At the G0W0+BSE level, Rb4H3Cl (Pm-3m) shows a n at 589 nm including e–h interaction of 1.702.
According to PBEsol, Ba4O3 (barium oxide) (P-43m) has a wavenumber of the lowest-lying optical phonon at the Brillouin zone centre (negative if imaginary) of 74.26 cm-1, a lattice thermal conductivity at room temperature, averaged over x, y and z of 6.216 W/mK and an isotopically pure lattice thermal conductivity κ_pure at room temperature, averaged over x, y and z of 6.255 W/mK.
At the PBEsol level, AgInSe (silver indium selenide) (Cmcm) shows an enthalpy of formation of -0.03 eV atom⁻¹.
At the PET-OMat-S (machine-learned potential) level, RhCu (P4mm) (remark: without LO-TO splitting) shows a highest-frequency Γ mode without LO–TO splitting of 247 cm-1.
According to optB88-vdW, Pb3SrO4 (Cmmm) has a cell volume per atom of 18.0 Å³ per atom.
According to PBEsol, intermetallic Ti2MoAl (Fm-3m) has an enthalpy of formation of -0.32 eV atom⁻¹.
At the r²SCAN+rVV10 level, MnFeNi4Cu2N2 (I4/mmm) (remark: not the ground state) shows a cell volume per atom of 10.5 Å³ per atom.
At the MACE-MPA-0 (machine-learned potential) level, BeZn4SSe4 (R3m) shows an isotropic shear modulus μ (Hill approximation) of 30.02 GPa, an aggregate Young's modulus Y (VRH) of 77.85 GPa, an elastic stiffness constant C11 of 110.6 GPa, an elastic stiffness constant C12 of 45.26 GPa, an elastic stiffness constant C13 of 34.56 GPa and an elastic stiffness constant C33 of 124.5 GPa.
At the WC level, Ba2OsBiO6 (barium osmium bismuth oxide) (R-3) (remark: not the ground state) shows a total magnetic moment per atom of 0.30 Bohr magnetons per atom.
At the WC level, intermetallic MgZrIrIn (F-43m) (ε_[110] = -3%, uniaxial) shows a calculated direct band gap of 1.230 eV.
According to r²SCAN, ordered Si0.5Ge0.25Sn0.25 (Pmm2) has a calculated VBM–CBM gap of 0.00 eV.
At the r²SCAN level, AuMnS2 (gold manganese sulfide) (R-3m) (at the lattice parameters of AuCoS2) (remark: doubtful: the cells may be in different spin or electronic states, so their differences needn't come from the stated change; without LO-TO splitting) shows a highest-frequency Γ mode without LO–TO splitting of 499 cm-1.
At the PET-MAD-S 1.6 (machine-learned potential) level, ordered Ge0.75Si0.25 (Pmma) shows a cell volume per atom of 22.1 Å³ per atom.
At the PBEsol level, Ni2Ge (P63/mmc) (-1% biaxial strain in the (11-20) plane) shows a D(E) averaged from about 0.2 eV below to about 0.2 eV above EF of 0.596 states/eV per atom, a strain-induced change in total energy of 1.901 meV/atom and a mean biaxial stress (tension positive) of -2.785 GPa.
According to MS-B86bl, intermetallic Mo2Cr3Fe (R-3m) (pressurized to 8 GPa) has a D(E) averaged from about 0.2 eV below to about 0.2 eV above EF of 1.285 states/eV per atom.
According to MS2, NiAl (P63/mmc) has a calculated VBM–CBM gap of 0.00 eV. Experimentally, NiAl (CsCl structure, Pm-3m) has a band gap of 0 eV (metallic, no gap).
At the mBEEF level, Si7C (P-4m2) (-0.8% biaxial strain in the (110) plane) shows a D(E) averaged from about 0.2 eV below to about 0.2 eV above EF of 0.021 states/eV per atom, a strain-induced change in total energy of 1.594 meV/atom and a mean biaxial stress (tension positive) of -1.830 GPa.
According to r²SCAN, LuLi5F8 (lutetium lithium fluoride) (I-4m2) (remark: doubtful: two programs disagree under PBEsol) has a harmonic average of the effective mass of holes over crystal directions of 8.858 mₑ.
At the PBEsol level, ordered CaS0.2Se0.8 (Immm) (remark: without LO-TO splitting) shows a highest-frequency Γ mode without LO–TO splitting of 265 cm-1.
At the PBEsol level, Co4HfNbSi4 (cobalt hafnium niobium silicide) (Cmmm) (ε_[100] = +0.8%, uniaxial) (remark: without LO-TO splitting) shows a highest-frequency Γ mode without LO–TO splitting of 549 cm-1.
At the LDA level, Mg3Zn3S2Se2Te2 (P1) shows an average electron effective mass of 0.14 mₑ.
According to PBEsol, intermetallic Ba4AuZn (P4/mmm) (at the lattice parameters of Ba4CuZn) has a wavenumber of the lowest-lying optical phonon at the Brillouin zone centre (negative if imaginary) of 21.83 cm-1.
At the rVV10 level, Zr3S4Te2 (P3m1) shows a wavenumber of the lowest-lying optical phonon at the Brillouin zone centre (negative if imaginary) of 20.25 cm-1.
According to PBEsol+SOC, C15 NdPt2 has a D(E) averaged from about 0.4 eV below to about 0.4 eV above EF of 2.370 states/eV per atom, a maximum spin magnetic moment on a single atom of 3.040 Bohr magnetons and a maximum absolute local orbital moment of 2.394 Bohr magnetons.
According to r²SCAN+SOC, Sc3Sb2 (R-3m) has an enthalpy of formation of -0.78 eV atom⁻¹.
At the GW (G0W0 from HSE06) level, NbIrSi (F-43m) shows a calculated direct band gap of 1.691 eV.
According to PBEsol, Au4SnSb (gold tin antimonide) (P4/mmm) has a cell volume per atom of 19.6 Å³ per atom.
At the PBEsol level, ordered Mg0.5Hg0.5SnAs2 (I-4) shows a cell volume per atom of 27.8 Å³ per atom.
According to GW (G0W0 from r²SCAN), Cu3Al3SiSe8 (P-4) has a calculated VBM–CBM gap of 2.29 eV.
According to r²SCAN, ordered LiSnBr0.5Cl2.5 (P1) has a cell volume per atom of 26.3 Å³ per atom.
According to PBEsol+DMFT, FePTe (P21/c) (on the lattice of FeAsTe) has a maximum long-time d-shell magnetic moment in the paramagnetic phase of 0.032 Bohr magnetons and a largest equal-time local magnetic moment of any d shell of 1.617 Bohr magnetons.
According to LMBJ, Al2CO (R-3m) has a harmonic average of the effective mass of holes over crystal directions of 0.693 mₑ.